DFT results

crystal; symmetry; case; theory; result
NiPb3Y5; P6_3/mcm; Ag dopant on a Ni site, 1 out of 4; r2SCAN+rVV10; DOS near E_F (about ±0.4 eV) 0.650 states/eV per atom
CeCo2Ge2; I4/mmm; (100) face, thickness t = 8.0 Å; DFT (PBEsol); WF 4.13 eV
GeHf2O16SiTi4; Immm; -; PBEsol0; "photon energy at which the absorption coefficient reaches 10 μm⁻¹ 5.182 eV; optical reflectivity at a wavelength of 589 nm 13.68 %; RI at 589 nm 2.174; optical constant k at λ = 589 nm 0.000; RI at 193 nm 2.269; optical constant k at λ = 193 nm 1.464"
Bi2Ge2O7; C2/m; (110) surface, 5.7 Å film; EV93; ionization energy 5.99 eV